* calomel (dimercury dichloride): r2SCAN+rVV10 ν of the most intense IR absorption 223 cm-1, band strength A of the most intense infrared absorption 187 km/mol per formula unit, ΣI_IR/V (all modes) 5.75 km/mol per Å³, strongest IR peak intensity normalized to the sum of all IR intensities 61 %, highest Γ-point phonon frequency without LO–TO splitting 266 cm-1 [experiment: highest zone-centre phonon 270 cm⁻¹ (A1g symmetric Hg-Cl stretch, Raman)]